Computed values

When CuMnPdO4 [Imma] is calculated with r2SCAN+U, the V/N is 11.1 Å³ per atom.